Simulation summary

Crystal & Symmetry & System & Theory & Remark & Result \\
\hline
SnNb2O6 & R3m & - & r2SCAN meta-GGA & - & NLO coefficient d$_{powder}$ 13.4 pm/V; d$_{max}$ for E(2ω) ∥ E(ω) 23.1 pm/V; Miller's delta 0.148 pm/V \\
yttrium monoaluminate & Pmc2$_{1}$ & - & r2SCAN meta-GGA & signs depend on the cell's orientation & ionic contribution to the electro-optic coefficient r$_{33}$ 2.44 pm/V; ionic contribution to the electro-optic coefficient r$_{23}$ 1.50 pm/V; ionic contribution to the electro-optic coefficient r$_{13}$ 1.12 pm/V; ionic contribution to the electro-optic coefficient r$_{51}$ 0.70 pm/V; ionic contribution to the electro-optic coefficient r$_{42}$ 0.36 pm/V \\
GeP$_{2}$Se$_{6}$ & R3 & - & r²SCAN with spin–orbit coupling & The undoped crystal's own electrons and holes change the coefficient by 10 μV/K or more up to 10¹⁸ per cm³ at 600 K and up to 10²⁰ at 900 K, and the second set's often at heavier doping and lower temperature too. Those values, of which some even have their sign reversed, hang on the gap, and on giving electrons and holes the same relaxation time. r2SCAN usually makes a gap too narrow. HSE06 gives these bands a gap of 1.01 eV & Seebeck coefficient along a at zero doping and T = 600 K -296 μV/K; Seebeck coefficient along a at zero doping and T = 900 K -185 μV/K; intrinsic Seebeck coefficient along the c axis at 600 K -469 μV/K; intrinsic Seebeck coefficient along the c axis at 900 K -342 μV/K \\
Ag$_{2}$Al$_{2}$SeS$_{3}$ & C2 & valence-band holes & r²SCAN with spin–orbit coupling & - & Seebeck coefficient α for a doping density of 1e+18/cm³ at 300 K 706 μV/K; Seebeck coefficient α for a doping density of 1e+19/cm³ at 300 K 508 μV/K; Seebeck coefficient α for a doping density of 1e+20/cm³ at 300 K 316 μV/K; Seebeck coefficient α for a doping density of 1e+21/cm³ at 300 K 146 μV/K \\